Calculated properties

compound & system & theory & remark & result \\
\hline
amorphous InGaZnO4 (cooled at 270 K/ps) & Ga atom (bonded to 4 O; 3.56 Å from the defect) at interstitial H (charge +1; as a hydroxyl; nearest metals Ga at 2.3 Å, Zn at 2.5 Å, Zn at 2.6 Å, Ga at 2.6 Å and Zn at 2.8 Å) & HSE06 on r²SCAN geometries & such values missed their lab check; a learned potential made the glass; includes a lasting rearrangement of the glass & nuclear quadrupole coupling constant C_Q of ⁷¹Ga 20.1 MHz \\
amorphous Ga2O3 & Ga atom (neighbours O at 1.86, 1.92 and 1.94 Å; H at 1.54 Å; nearest metal Ga at 3.16 Å; 1.54 Å from the defect) at an O vacancy holding one H (charge +1; as H on metal; the missing O was bonded to 3 Ga; nearest metals Ga at 1.7 Å, Ga at 2.5 Å, Ga at 2.6 Å, Ga at 3.6 Å and Ga at 3.6 Å) & LAK on r²SCAN geometries & such values missed their lab check; a learned potential made the glass; includes a lasting rearrangement of the glass & nuclear quadrupole coupling constant C_Q of ⁷¹Ga -30.4 MHz; η (EFG) 0.53 \\
amorphous 1:3:2 indium-gallium-zinc oxide & Ga atom (bonded to 4 O; 3.68 Å from the defect) at an O vacancy (charge +2; the missing O was bonded to 2 In, 1 Ga and 1 Zn; nearest metals In at 2.1 Å, Ga at 2.2 Å, Zn at 2.5 Å, Zn at 3.6 Å and In at 3.6 Å) & LAK on r²SCAN geometries & such values missed their lab check; a learned potential made the glass & nuclear quadrupole coupling constant C_Q of ⁷¹Ga 8.4 MHz \\